First-principles data

According to GGA-PBE, Sn on the Ti site in monoclinic Hf2ZrTi2N5 in C2/m (1 in 6) (remark: doubtful: it includes the strain energy of another functional's geometry) has an energy of substitution of 6.70 eV. At the r²SCAN level, Ge substituting for Ga (6-fold site) in Ga3Te4 in I41/amd (1 in 12) (remark: doubtful: it includes the strain energy of another functional's geometry) shows an energy of substitution of 0.51 eV. At the LAK level, N on the C site (next to 6 Ta) in trigonal HfTaAlC in P-3m1 (1 in 8) (remark: doubtful: it includes the strain energy of another functional's geometry) shows an energy of substitution of -0.27 eV. At the r²SCAN level, Ag on the Au site in cubic CaAu2Cd in Fm-3m (1 in 16) shows an energy of substitution of 0.65 eV. At the PET-OMat-S (machine-learned potential) level, C substituting for Ge (site 3 of 6) in SiGe in P3m1 (1 in 18) shows an energy of substitution of 1.29 eV. According to GGA-PBEsol, Ca substituting for Li in LiC in Immm (under -1% of biaxial strain in the (001) plane, 1 in 32) (remark: doubtful: it includes the strain energy of another functional's geometry) has an energy of substitution of 0.51 eV. At the GGA-PBE level, Pb substituting for In in zinc-blende InSb in F-43m (1 in 16) (remark: doubtful) shows an energy of substitution of 0.80 eV. According to SevenNet-l3i5 (machine-learned potential), Hg on the In site in InN (indium(III) nitride) (1 in 18) has an energy of substitution of 2.70 eV. At the RPBE level, B on the Ge site (site 9 of 15) in monoclinic ordered Sn0.0625Ge0.9375 in Cm (1 in 30) (remark: doubtful: it includes the strain energy of another functional's geometry) shows an energy of substitution of 1.05 eV. At the r²SCAN level, Sb on the Si site in cubic perovskite strontium metasilicate (1 in 8) (remark: doubtful) shows an energy of substitution of 5.61 eV. At the GGA-PBEsol level, Ga on the Ge site in orthorhombic ordered Ge0.5Si0.5O2 in C222_1 (1 in 4) shows an energy of substitution of 2.16 eV. According to r²SCAN, Cd on the Ga site in CuPt-ordered In0.5Ga0.5As (1 in 7) has an energy of substitution of 0.89 eV. At the PBE+D3(BJ) level, Sb on the As site (site 3 of 8) in monoclinic As4P in Cm (1 in 24) shows an energy of substitution of 0.22 eV. At the r²SCAN level, As substituting for Te (site 3 of 7) in GeSc2Sb2Te7 in P3m1 (1 in 21) (remark: doubtful: it includes the strain energy of another functional's geometry) shows an energy of substitution of 1.71 eV. According to GGA-PBEsol, Zn on the Al site in tetragonal NaAlSi in P4/nmm (under +0.75% of biaxial strain in the (001) plane, 1 in 8) has an energy of substitution of 0.26 eV. At the DFT-LDA level, S on the P site (site 2 of 3) in rhombohedral ordered AlP0.75As0.25 in R3m (1 in 12) (remark: doubtful: it includes the strain energy of another functional's geometry) shows an energy of substitution of -0.07 eV. According to r²SCAN, Fe substituting for Ni in CoPt2NiSi4 in Pm (1 in 4) has an energy of substitution of 0.46 eV. According to r2SCAN+D3(BJ)-ATM, Ge on the Si site (site 1 of 2) in monoclinic PtPdSi2 in P2_1/m (under -3% of biaxial strain in the (010) plane (on the ordered crystal's own axes), 1 in 16) has an energy of substitution of 0.41 eV. According to GGA-PBE, Ge on the Al site in tetragonal ScGa2AlN4 in P-42m (1 in 4) has an energy of substitution of 3.74 eV. According to GGA-PBEsol, C on the N site (site 2 of 3) in monoclinic B4N3P in Cm (1 in 15) has an energy of substitution of 2.44 eV. At the PET-OMat-S+D3(BJ) (machine-learned potential) level, Al on the Si site (site 2 of 3) in trigonal PbSiC2 in P3m1 (1 in 9) shows an energy of substitution of 0.11 eV. According to r²SCAN, Zn on the Al site in monoclinic GaAlB4N6 in Cm (1 in 6) has an energy of substitution of 4.42 eV. According to GGA-PBEsol, Sn on the Sb site in half-Heusler NbCoSb (1 in 8) has an energy of substitution of -0.44 eV. At the SevenNet-l3i5+D3(BJ) (machine-learned potential) level, Mg substituting for Ga (site 2 of 2) in InGa2N3 in P63mc (1 in 12) shows an energy of substitution of 0.01 eV.